| compound | symmetry | method | remark | alloy formation enthalpy from the I4/mmm parent compounds Ba4SbSe2Br and Pb4SbSe2Br [meV atom⁻¹] |
|---|---|---|---|---|
| Ba2Pb2SbSe2Br | I4/mmm | PET-OMAD-S (machine-learned potential) | doubtful: the cell and its end members may not have kept one structure | 10.39 |
| orthorhombic Ba3BrPbSbSe2 | Immm | DFT (PBEsol) | doubtful: the cell and its end members may not have kept one structure | 8.471 |